First-principles data

Ca5Cu2Sn5 in Immm was studied in DFT-r2SCAN, where its density of states at the Fermi level with spin-orbit coupling equals 0.39 per eV per atom.
Within DFT-r2SCAN, LaRhTe in P3m1 is found to have a density of states at the Fermi level with spin-orbit coupling of 0.25 per eV per atom.
Ca2PdAu6 in P-3m1 was studied in DFT-r2SCAN, where its density of states at the Fermi level with spin-orbit coupling equals 0.28 per eV per atom.
C4TaV5 in C2/m was studied in DFT-r2SCAN, where its density of states at the Fermi level with spin-orbit coupling equals 0.51 per eV per atom and its cohesive energy Ec including the spin-orbit interaction equals 6.64 eV/atom.
PtTa2Te6 in C2/m was studied in r2SCAN+rVV10, where its density of states at the Fermi level with spin-orbit coupling equals 0.48 per eV per atom.
AsLiNU in P4/nmm was studied in DFT-r2SCAN, where its density of states at the Fermi level with spin-orbit coupling equals 0.53 per eV per atom.
Au2SnY in P63/mmc was studied in DFT-r2SCAN, where its density of states at the Fermi level with spin-orbit coupling equals 0.41 per eV per atom.
Within DFT-r2SCAN, AgAuGaZn in F-43m is found to have a density of states at the Fermi level with spin-orbit coupling of 0.19 per eV per atom.
Ga2InSn3 in Pn-3m was studied in DFT-r2SCAN, where its density of states at the Fermi level with spin-orbit coupling equals 0.49 per eV per atom.
ordered Hf0.5Ti0.5Ru in Fm-3m was studied in DFT-r2SCAN, where its density of states at the Fermi level with spin-orbit coupling equals 0.16 per eV per atom and its cohesive energy Ec including the spin-orbit interaction equals 6.54 eV/atom.
Au3CuLa3 in Imm2 was studied in DFT-r2SCAN, where its density of states at the Fermi level with spin-orbit coupling equals 0.75 per eV per atom.
Al9Pt3Sr2 in C2/c was studied in DFT-r2SCAN, where its density of states at the Fermi level with spin-orbit coupling equals 0.17 per eV per atom.
Within DFT-r2SCAN, B2HfRu5V2 in P4/mbm is found to have a density of states at the Fermi level with spin-orbit coupling of 0.26 per eV per atom and a cohesive energy Ec including the spin-orbit interaction of 6.20 eV/atom.
Within DFT-r2SCAN, Au3Pd12Rh in P4/mmm is found to have a density of states at the Fermi level with spin-orbit coupling of 1.12 per eV per atom.
HfIr5Sc4 in P4/mmm was studied in DFT-r2SCAN, where its density of states at the Fermi level with spin-orbit coupling equals 0.28 per eV per atom and its cohesive energy Ec including the spin-orbit interaction equals 6.48 eV/atom.
Within DFT-r2SCAN, C3Ga3Ta4W2 in C2/c is found to have a density of states at the Fermi level with spin-orbit coupling of 0.36 per eV per atom.
CrNa2PuSe4 in P2/m was studied in DFT-r2SCAN, where its density of states at the Fermi level with spin-orbit coupling equals 0.16 per eV per atom.
Within DFT-r2SCAN, Co4NiIr4 in I4/mmm is found to have a density of states at the Fermi level with spin-orbit coupling of 0.98 per eV per atom and a cohesive energy Ec including the spin-orbit interaction of 5.37 eV/atom.
ClI5Tl5 in C2/m was studied in r2SCAN+rVV10, where its density of states at the Fermi level with spin-orbit coupling equals 0.36 per eV per atom.
SrPd4Sn2 in I4/mcm was studied in DFT-r2SCAN, where its density of states at the Fermi level with spin-orbit coupling equals 0.38 per eV per atom.
Within DFT-r2SCAN, Fe4IrNi7 in P-1 is found to have a density of states at the Fermi level with spin-orbit coupling of 0.77 per eV per atom and a cohesive energy Ec including the spin-orbit interaction of 4.79 eV/atom.
Within DFT-r2SCAN, B2Co5Mg2Ta in P4/mbm is found to have a density of states at the Fermi level with spin-orbit coupling of 0.29 per eV per atom and a cohesive energy Ec including the spin-orbit interaction of 4.79 eV/atom.
Au2NNb3 in P4132 was studied in DFT-r2SCAN, where its density of states at the Fermi level with spin-orbit coupling equals 0.69 per eV per atom.
Bi4Ca3Sr2 in P21/c was studied in r2SCAN+rVV10, where its density of states at the Fermi level with spin-orbit coupling equals 0.17 per eV per atom.
FeIr3Rh12 in P4/mmm was studied in DFT-r2SCAN, where its density of states at the Fermi level with spin-orbit coupling equals 1.04 per eV per atom and its cohesive energy Ec including the spin-orbit interaction equals 5.47 eV/atom.
Within DFT-r2SCAN, IrTi2 in I4/mmm is found to have a density of states at the Fermi level with spin-orbit coupling of 0.39 per eV per atom and a cohesive energy Ec including the spin-orbit interaction of 6.00 eV/atom.
Within DFT-r2SCAN, YPb3 in Pm-3m is found to have a density of states at the Fermi level with spin-orbit coupling of 0.77 per eV per atom.
Ag2CrTe6V2 in C2/m was studied in r2SCAN+rVV10, where its density of states at the Fermi level with spin-orbit coupling equals 0.33 per eV per atom.
Ca2Rh2Sn3Zn in Cm was studied in DFT-r2SCAN, where its density of states at the Fermi level with spin-orbit coupling equals 0.43 per eV per atom.
Within DFT-r2SCAN, Au4Ca2SrY in R-3m is found to have a density of states at the Fermi level with spin-orbit coupling of 0.65 per eV per atom.
AuGaZr4 in P4/mcc was studied in DFT-r2SCAN, where its density of states at the Fermi level with spin-orbit coupling equals 1.08 per eV per atom.
Sn5Sr2Zn3 in Ibam was studied in DFT-r2SCAN, where its density of states at the Fermi level with spin-orbit coupling equals 0.27 per eV per atom.